Calculated properties

Crystal, System, Theory, Remark, Result
wurtzite AlN with Be on 16.7% of the cation sites and Sn on 16.7% of the cation sites, "stress-free, one quasi-random Al32Be8Sn8N48 cell, uniform polarization reversal through the layered hexagonal structure", GGA-PBEsol, not checked against measurements, energy barrier for polarization reversal 265.3 meV per formula unit; energy difference between the reversed and initial states at fixed dopant positions -2.7 meV per formula unit; half of the polarisation reversal 2P_s along the c-axis 133.2 μC/cm²
wurtzite AlN alloyed with Ti at 2.08% of the metal sites and C at 2.08% of the non-metal sites, "stress-free, single Al₄₇TiCN₄₇ special quasirandom structure, lowest-barrier path found without constraints for polarization reversal in 48 formula units", r²SCAN+rVV10, not checked against measurements, energy barrier for polarization reversal 92.2 meV per formula unit
"wurtzite Zn₀.₆₇Mg₀.₃₃O doped with Sn (4.17% of cation sites), charge-compensated by cation vacancies (4.17% of cation sites)", "zero stress, single Zn₂₈Mg₁₆Sn₂O₄₈ SQS, homogeneous polarization switching via the nonpolar h-BN-like phase", r²SCAN+rVV10, not checked against measurements, energy barrier for polarization reversal 16.3 meV per formula unit; energy difference between the reversed and initial states at fixed dopant positions -2.0 meV per formula unit; half of the polarisation reversal 2P_s along the c-axis 67.4 μC/cm²
polar orthorhombic HfO₂ (space group Pca2_1) with 6.25% of the cations replaced by Mg and 12.5% by Nb, "zero stress, single Hf₂₆Nb₄Mg₂O₆₄ SQS, homogeneous polarization switching via Pbcm, O ions crossing the cation planes", r²SCAN, not checked against measurements, energy barrier for polarization reversal 171.2 meV per formula unit; energy difference between the reversed and initial states at fixed dopant positions 4.6 meV per formula unit; half of the polarisation reversal 2P_s along the c-axis 71.5 μC/cm²
"wz-AlN:Ca,Zr with 8.33% Ca and 8.33% Zr as percentages of all cation sites", "+2% biaxially strained (0001) film, disorder represented by a single Al₄₀Ca₄Zr₄N₄₈ SQS, concerted polarization flip through the flat-layered hexagonal structure", DFT-LDA, not checked against measurements, energy barrier for polarization reversal 196.4 meV per formula unit; energy difference between the reversed and initial states at fixed dopant positions 9.9 meV per formula unit; half of the polarisation reversal 2P_s along the c-axis 110.0 μC/cm²
wurtzite Al₀.₇₅Sc₀.₂₅N alloyed with Hf at 4.17% of the metal sites and C at 4.17% of the non-metal sites, "stress-free, single Al₃₄Sc₁₂Hf₂C₂N₄₆ special quasirandom structure, lowest-barrier path found without constraints for polarization reversal in 48 formula units", r²SCAN, not checked against measurements, energy barrier for polarization reversal 60.7 meV per formula unit
wurtzite AlN with Be on 8.33% of the cation sites and Zr on 8.33% of the cation sites, "stress-free, one quasi-random Al40Be4Zr4N48 cell, uniform polarization reversal through the layered hexagonal structure", HSE06 on r²SCAN+rVV10 geometries, not checked against measurements, energy barrier for polarization reversal 174.4 meV per formula unit
polar orthorhombic (Pca21) Hf0.5Zr0.5O2 with Mg on 6.25% of the cation sites and compensating vacancies on 3.12% of the O sites, "(001) film at -2% biaxial strain, one quasi-random Hf15Zr15Mg2O62 cell, uniform polarization reversal through the tetragonal structure", DFT-LDA, not checked against measurements, energy barrier for polarization reversal 23.2 meV per formula unit; energy difference between the reversed and initial states at fixed dopant positions 11.7 meV per formula unit; half of the polarisation reversal 2P_s along the c-axis 48.8 μC/cm²
"barium-doped Hf₀.₅Zr₀.₅O₂ in the polar Pca2_1 phase, Ba on 3.12% of cation sites with compensating V_O on 1.56% of O sites", "ε = +1% (biaxial), (001) film, Zr₁₆Hf₁₅BaO₆₃ SQS supercell, uniform P reversal along the tetragonal-mediated path", r²SCAN+rVV10, not checked against measurements; the tetragonal structure is distorted, energy barrier for polarization reversal 58.2 meV per formula unit; energy difference between the reversed and initial states at fixed dopant positions 46.3 meV per formula unit; half of the polarisation reversal 2P_s along the c-axis 44.1 μC/cm²
"wz-GaN:Be,Zr with 16.7% Be and 16.7% Zr as percentages of all cation sites", "zero stress, single Ga₃₂Be₈Zr₈N₄₈ SQS, homogeneous polarization switching via the nonpolar h-BN-like phase", DFT-LDA, not checked against measurements, energy barrier for polarization reversal 284.6 meV per formula unit; energy difference between the reversed and initial states at fixed dopant positions -0.6 meV per formula unit; half of the polarisation reversal 2P_s along the c-axis 124.9 μC/cm²
polar orthorhombic HfO₂ (space group Pca2_1) with 6.25% of the cations replaced by Al and 3.12% by W, "zero stress, single Hf₂₉Al₂WO₆₄ SQS, homogeneous polarization switching via Pbcm, O ions crossing the cation planes", GGA-PBEsol, not checked against measurements, energy barrier for polarization reversal 164.1 meV per formula unit; energy difference between the reversed and initial states at fixed dopant positions 10.3 meV per formula unit; half of the polarisation reversal 2P_s along the c-axis 74.2 μC/cm²
polar orthorhombic Hf₀.₅Zr₀.₅O₂ (space group Pca2_1) with 12.5% of the cations replaced by Sc and 6.25% by Mo, "zero stress, single Hf₁₃Zr₁₃Sc₄Mo₂O₆₄ SQS, homogeneous polarization switching via Pbcm, O ions crossing the cation planes", HSE06 on r²SCAN+rVV10 geometries, not checked against measurements, energy barrier for polarization reversal 192.5 meV per formula unit
polar orthorhombic (Pca21) HfO2 with Ba on 6.25% of the cation sites and compensating vacancies on 3.12% of the O sites, "(001) film at 0% biaxial strain, one quasi-random Hf30Ba2O62 cell, lowest unconstrained path found for polarization reversal in 32 formula units", GGA-PBEsol, not checked against measurements, energy barrier for polarization reversal 26.4 meV per formula unit
polar orthorhombic (Pca21) ZrO2 with Al on 3.12% of the cation sites and Cl on 1.56% of the anion sites, "stress-free, one quasi-random Zr31AlO63Cl cell, uniform polarization reversal through the tetragonal structure", GGA-PBEsol, not checked against measurements, energy barrier for polarization reversal 34.9 meV per formula unit; energy difference between the reversed and initial states at fixed dopant positions 25.7 meV per formula unit; half of the polarisation reversal 2P_s along the c-axis 46.2 μC/cm²
polar orthorhombic (Pca21) HfO2 with Ca on 6.25% of the cation sites and compensating vacancies on 3.12% of the O sites, "(111) film at +2% biaxial strain, one quasi-random Hf30Ca2O62 cell, uniform polarization reversal with oxygen crossing the cation planes, through Pbcm", GGA-PBEsol, not checked against measurements, energy barrier for polarization reversal 156.8 meV per formula unit; energy difference between the reversed and initial states at fixed dopant positions -1.7 meV per formula unit; half of the polarisation reversal 2P_s along the c-axis 67.6 μC/cm²
"wz-GaN:Ca,Nb with 16.7% Ca and 8.33% Nb as percentages of all cation sites", "zero stress, single Ga₃₆Ca₈Nb₄N₄₈ SQS, homogeneous polarization switching via the nonpolar h-BN-like phase", HSE06 on r²SCAN+rVV10 geometries, not checked against measurements, energy barrier for polarization reversal 333.6 meV per formula unit
polar orthorhombic (Pca21) ZrO2 with Sc on 12.5% of the cation sites and compensating vacancies on 3.12% of the O sites, "(001) film at -2% biaxial strain, one quasi-random Zr28Sc4O62 cell, lowest unconstrained path found for polarization reversal in 32 formula units", r²SCAN, not checked against measurements; the polar phase is strongly distorted; the path passes a structure below both polar states; its saddle is one of uniform reversal, energy barrier for polarization reversal 8.7 meV per formula unit
O-deficient orthorhombic Pca2_1 ZrO₂ with uncompensated vacancies on 1.56% of the O sites, "(001) film at 0% biaxial strain (Zr₃₂O₆₃ cell), homogeneous polar-to-reversed-polar path via tetragonal symmetry", r²SCAN+rVV10, not checked against measurements, energy barrier for polarization reversal 43.1 meV per formula unit; energy difference between the reversed and initial states at fixed dopant positions 0.1 meV per formula unit; half of the polarisation reversal 2P_s along the c-axis 54.7 μC/cm²
"gadolinium-doped HfO₂ in the polar Pca2_1 phase, Gd on 6.25% of cation sites with compensating V_O on 1.56% of O sites", "biaxially strained (+2%) (111) film, single Hf₃₀Gd₂O₆₃ SQS, coherent polarization reversal by exchange of the polar and nonpolar spacer layers", r²SCAN+rVV10, not checked against measurements; another path to the same state is lower, energy barrier for polarization reversal 70.4 meV per formula unit
"wz-AlN:Zn,Si with 16.7% Zn and 16.7% Si as percentages of all cation sites", "(0001) film, equibiaxial strain -3%, one SQS realization (Al₃₂Zn₈Si₈N₄₈), lowest unconstrained path found for polarization switching in 48 f.u.", DFT-LDA, not checked against measurements, energy barrier for polarization reversal 103.5 meV per formula unit
"gadolinium-doped HfO₂ in the polar Pca2_1 phase, Gd on 12.5% of cation sites with compensating V_O on 3.12% of O sites", "biaxially strained (0%) (111) film, single Hf₂₈Gd₄O₆₂ SQS, coherent polarization reversal by exchange of the polar and nonpolar spacer layers", r²SCAN, not checked against measurements, energy barrier for polarization reversal 50.0 meV per formula unit; energy difference between the reversed and initial states at fixed dopant positions 44.0 meV per formula unit; half of the polarisation reversal 2P_s along the c-axis 41.3 μC/cm²
"wz-AlN:Mg,Ti with 8.33% Mg and 8.33% Ti as percentages of all cation sites", "(0001) film, equibiaxial strain +2%, one SQS realization (Al₄₀Mg₄Ti₄N₄₈), lowest unconstrained path found for polarization switching in 48 f.u.", DFT-LDA, not checked against measurements, energy barrier for polarization reversal 71.0 meV per formula unit
polar orthorhombic HfO₂ (space group Pca2_1) with 6.25% of the cations replaced by Ba and 12.5% by Nb, "stress-free, single Hf₂₆Nb₄Ba₂O₆₄ special quasirandom structure, lowest-barrier path found without constraints for polarization reversal in 32 formula units", r²SCAN+rVV10, not checked against measurements; the saddle is unconfirmed, energy barrier for polarization reversal 22.7 meV per formula unit
"wz-GaN:Be,Hf with 12.5% Be and 12.5% Hf as percentages of all cation sites", "stress-free, single Ga₃₆Be₆Hf₆N₄₈ special quasirandom structure, lowest-barrier path found without constraints for polarization reversal in 48 formula units", DFT-LDA, not checked against measurements, energy barrier for polarization reversal 91.0 meV per formula unit
"lutetium-doped HfO₂ in the polar Pca2_1 phase, Lu on 6.25% of cation sites with compensating V_O on 1.56% of O sites", "(111) film with ε_xx = ε_yy = -2% in the film plane, one Hf₃₀Lu₂O₆₃ SQS supercell, homogeneous reversal via space group Pbcm, O atoms traversing the cation planes", r²SCAN+rVV10, not checked against measurements, energy barrier for polarization reversal 150.9 meV per formula unit; energy difference between the reversed and initial states at fixed dopant positions 8.3 meV per formula unit; half of the polarisation reversal 2P_s along the c-axis 66.4 μC/cm²; P_s along the film normal 39.5 μC/cm²
"lanthanum-doped Hf₀.₇₅Zr₀.₂₅O₂ in the polar Pca2_1 phase, La on 6.25% of cation sites with compensating V_O on 1.56% of O sites", "zero external stress, single Hf₂₃Zr₇La₂O₆₃ SQS cell, concerted ferroelectric switching via tetragonal geometry", DFT-LDA, not checked against measurements; the tetragonal structure is distorted, energy barrier for polarization reversal 52.1 meV per formula unit; energy difference between the reversed and initial states at fixed dopant positions 41.6 meV per formula unit; half of the polarisation reversal 2P_s along the c-axis 49.7 μC/cm²
In-doped wurtzite GaN with In on 8.33% of cation sites, "-3% biaxially strained (0001) film, disorder represented by a single Ga₄₄In₄N₄₈ SQS, concerted polarization flip through the flat-layered hexagonal structure", HSE06 on r²SCAN+rVV10 geometries, not checked against measurements, energy barrier for polarization reversal 665.6 meV per formula unit
"wz-GaN:Li,Nb with 16.7% Li and 16.7% Nb as percentages of all cation sites", "stress-free, single Ga₃₂Li₈Nb₈N₄₈ special quasirandom structure, lowest-barrier path found without constraints for polarization reversal in 48 formula units", r²SCAN+rVV10, not checked against measurements, energy barrier for polarization reversal 64.8 meV per formula unit
polar orthorhombic ZrO₂ (space group Pca2_1) with 6.25% of the cations replaced by La and 6.25% by Nb, "(001) film, equibiaxial strain +2%, one SQS realization (Zr₂₈La₂Nb₂O₆₄), lowest unconstrained path found for polarization switching in 32 f.u.", r²SCAN+rVV10, not checked against measurements; the path passes a structure below both polar states, energy barrier for polarization reversal 7.3 meV per formula unit
"ZrO₂ (polar orthorhombic, No. 29) doped with V on 12.5% of cation sites and N on 6.25% of anion sites", "σ = 0, one Zr₂₈V₄O₆₀N₄ SQS supercell, coherent polarization reversal with polar/spacer layer exchange", DFT-LDA, not checked against measurements; the polar phase is strongly distorted; a more distorted form of the stress-free polar phase is lower, energy barrier for polarization reversal 18.1 meV per formula unit; energy difference between the reversed and initial states at fixed dopant positions 16.8 meV per formula unit; half of the polarisation reversal 2P_s along the c-axis 37.0 μC/cm²
"erbium-doped ZrO₂ in the polar Pca2_1 phase, Er on 6.25% of cation sites with compensating V_O on 1.56% of O sites", "ε = +2% (biaxial), (111) film, Zr₃₀Er₂O₆₃ SQS supercell, uniform P reversal along the tetragonal-mediated path", r²SCAN, not checked against measurements, energy barrier for polarization reversal 19.9 meV per formula unit; energy difference between the reversed and initial states at fixed dopant positions 9.8 meV per formula unit; half of the polarisation reversal 2P_s along the c-axis 39.9 μC/cm²
Y-doped wurtzite AlN with Y on 33.3% of cation sites, "-1% biaxially strained (0001) film, disorder represented by a single Al₃₂Y₁₆N₄₈ SQS, concerted polarization flip through the flat-layered hexagonal structure", HSE06 on r²SCAN+rVV10 geometries, not checked against measurements, energy barrier for polarization reversal 377.1 meV per formula unit